Calculated properties

1. gaseous TaH2, name: tantalum dihydride: G0W0@ωB97X-D3(BJ)//ωB97X-D3(BJ) (remark: not checked against measurements; a ground state's spin is unsure) vertical ionization energy from occupied level 1 (counted from the HOMO, degenerate levels as one) 7.4 eV, vertical ionization energy from occupied level 2 (counted from the HOMO, degenerate levels as one) 7.6 eV, vertical ionization energy from occupied level 3 (counted from the HOMO, degenerate levels as one) 8.1 eV, vertical ionization energy from occupied level 4 (counted from the HOMO, degenerate levels as one) 10.2 eV, vertical ionization energy from occupied level 5 (counted from the HOMO, degenerate levels as one) 10.5 eV, vertical ionization energy from occupied level 6 (counted from the HOMO, degenerate levels as one) 11.5 eV
2. gaseous AlCl2(hfac), name: dichloro(hexafluoroacetylacetonato)aluminium: G0W0@ωB97X-D3(BJ)//ωB97X-D3(BJ) vertical ionization energy from occupied level 1 (counted from the HOMO, degenerate levels as one) 11.2 eV
3. gaseous NiBr2, name: nickel dibromide: G0W0@ωB97X-D3(BJ)//ωB97X-D3(BJ) (remark: not checked against measurements) vertical ionization energy from occupied level 1 (counted from the HOMO, degenerate levels as one) 10.9 eV, vertical ionization energy from occupied level 2 (counted from the HOMO, degenerate levels as one) 11.1 eV, vertical ionization energy from occupied level 3 (counted from the HOMO, degenerate levels as one) 11.2 eV, vertical ionization energy from occupied level 4 (counted from the HOMO, degenerate levels as one) 11.5 eV, vertical ionization energy from occupied level 5 (counted from the HOMO, degenerate levels as one) 11.8 eV, vertical ionization energy from occupied level 6 (counted from the HOMO, degenerate levels as one) 12.1 eV
4. gaseous RuOI, name: iodooxoruthenium: G0W0@ωB97X-D3(BJ)//ωB97X-D3(BJ) (remark: not checked against measurements; a ground state's spin is unsure) vertical ionization energy from occupied level 1 (counted from the HOMO, degenerate levels as one) 9.0 eV, vertical ionization energy from occupied level 2 (counted from the HOMO, degenerate levels as one) 9.1 eV, vertical ionization energy from occupied level 3 (counted from the HOMO, degenerate levels as one) 9.2 eV, vertical ionization energy from occupied level 4 (counted from the HOMO, degenerate levels as one) 9.8 eV, vertical ionization energy from occupied level 5 (counted from the HOMO, degenerate levels as one) 9.8 eV, vertical ionization energy from occupied level 6 (counted from the HOMO, degenerate levels as one) 10.2 eV
5. gaseous MoFCl5, name: pentachlorofluoromolybdenum: G0W0@ωB97X-D3(BJ)//ωB97X-D3(BJ) (remark: not checked against measurements) vertical ionization energy from occupied level 1 (counted from the HOMO, degenerate levels as one) 11.2 eV, vertical ionization energy from occupied level 2 (counted from the HOMO, degenerate levels as one) 11.5 eV, vertical ionization energy from occupied level 3 (counted from the HOMO, degenerate levels as one) 11.9 eV, vertical ionization energy from occupied level 4 (counted from the HOMO, degenerate levels as one) 12.3 eV, vertical ionization energy from occupied level 5 (counted from the HOMO, degenerate levels as one) 12.8 eV, vertical ionization energy from occupied level 6 (counted from the HOMO, degenerate levels as one) 13.8 eV
6. gaseous GeBr, name: bromogermylidyne radical: G0W0@ωB97X-D3(BJ)//ωB97X-D3(BJ) (remark: not checked against measurements) vertical ionization energy from occupied level 1 (counted from the HOMO, degenerate levels as one) 7.4 eV, vertical ionization energy from occupied level 2 (counted from the HOMO, degenerate levels as one) 10.9 eV, vertical ionization energy from occupied level 3 (counted from the HOMO, degenerate levels as one) 11.2 eV, vertical ionization energy from occupied level 4 (counted from the HOMO, degenerate levels as one) 15.7 eV, vertical ionization energy from occupied level 5 (counted from the HOMO, degenerate levels as one) 16.5 eV, vertical ionization energy from occupied level 6 (counted from the HOMO, degenerate levels as one) 24.0 eV
7. gaseous SiCl2Br, name: bromodichlorosilyl radical: G0W0@ωB97X-D3(BJ)//ωB97X-D3(BJ) (remark: not checked against measurements) vertical ionization energy from occupied level 1 (counted from the HOMO, degenerate levels as one) 9.3 eV, vertical ionization energy from occupied level 2 (counted from the HOMO, degenerate levels as one) 11.4 eV, vertical ionization energy from occupied level 3 (counted from the HOMO, degenerate levels as one) 11.7 eV, vertical ionization energy from occupied level 4 (counted from the HOMO, degenerate levels as one) 12.3 eV, vertical ionization energy from occupied level 5 (counted from the HOMO, degenerate levels as one) 12.7 eV, vertical ionization energy from occupied level 6 (counted from the HOMO, degenerate levels as one) 13.3 eV
8. gaseous Cu(OtBu), name: (tert-butoxo)copper: G0W0@ωB97X-D3(BJ)//ωB97X-D3(BJ) (remark: not checked against measurements) vertical ionization energy from occupied level 1 (counted from the HOMO, degenerate levels as one) 8.4 eV, vertical ionization energy from occupied level 2 (counted from the HOMO, degenerate levels as one) 8.6 eV, vertical ionization energy from occupied level 3 (counted from the HOMO, degenerate levels as one) 10.0 eV, vertical ionization energy from occupied level 4 (counted from the HOMO, degenerate levels as one) 10.6 eV, vertical ionization energy from occupied level 5 (counted from the HOMO, degenerate levels as one) 10.7 eV, vertical ionization energy from occupied level 6 (counted from the HOMO, degenerate levels as one) 11.9 eV
9. gaseous VCl3(NCO), name: trichloro(isocyanato)vanadium: G0W0@ωB97X-D3(BJ)//ωB97X-D3(BJ) (remark: not checked against measurements) vertical ionization energy from occupied level 1 (counted from the HOMO, degenerate levels as one) 9.9 eV, vertical ionization energy from occupied level 2 (counted from the HOMO, degenerate levels as one) 11.6 eV, vertical ionization energy from occupied level 3 (counted from the HOMO, degenerate levels as one) 11.8 eV, vertical ionization energy from occupied level 4 (counted from the HOMO, degenerate levels as one) 11.8 eV, vertical ionization energy from occupied level 5 (counted from the HOMO, degenerate levels as one) 12.7 eV, vertical ionization energy from occupied level 6 (counted from the HOMO, degenerate levels as one) 12.7 eV
10. gaseous Co(MeCp)H, name: hydrido(methylcyclopentadienyl)cobalt: G0W0@ωB97X-D3(BJ)//ωB97X-D3(BJ) (remark: not checked against measurements) vertical ionization energy from occupied level 1 (counted from the HOMO, degenerate levels as one) 8.2 eV, vertical ionization energy from occupied level 2 (counted from the HOMO, degenerate levels as one) 8.6 eV, vertical ionization energy from occupied level 3 (counted from the HOMO, degenerate levels as one) 8.9 eV, vertical ionization energy from occupied level 4 (counted from the HOMO, degenerate levels as one) 9.3 eV, vertical ionization energy from occupied level 5 (counted from the HOMO, degenerate levels as one) 9.5 eV, vertical ionization energy from occupied level 6 (counted from the HOMO, degenerate levels as one) 9.6 eV
11. gaseous W(CO)2(NO), name: dicarbonyl(nitrosyl)tungsten: G0W0@ωB97X-D3(BJ)//ωB97X-D3(BJ) (remark: not checked against measurements) vertical ionization energy from occupied level 1 (counted from the HOMO, degenerate levels as one) 7.0 eV, vertical ionization energy from occupied level 2 (counted from the HOMO, degenerate levels as one) 8.3 eV, vertical ionization energy from occupied level 3 (counted from the HOMO, degenerate levels as one) 8.7 eV, vertical ionization energy from occupied level 4 (counted from the HOMO, degenerate levels as one) 9.1 eV, vertical ionization energy from occupied level 5 (counted from the HOMO, degenerate levels as one) 14.5 eV, vertical ionization energy from occupied level 6 (counted from the HOMO, degenerate levels as one) 15.0 eV
12. gaseous AuI2, name: gold diiodide: G0W0@ωB97X-D3(BJ)//ωB97X-D3(BJ) (remark: not checked against measurements) vertical ionization energy from occupied level 1 (counted from the HOMO, degenerate levels as one) 9.2 eV, vertical ionization energy from occupied level 2 (counted from the HOMO, degenerate levels as one) 9.2 eV, vertical ionization energy from occupied level 3 (counted from the HOMO, degenerate levels as one) 9.4 eV, vertical ionization energy from occupied level 4 (counted from the HOMO, degenerate levels as one) 9.8 eV, vertical ionization energy from occupied level 5 (counted from the HOMO, degenerate levels as one) 10.2 eV, vertical ionization energy from occupied level 6 (counted from the HOMO, degenerate levels as one) 10.6 eV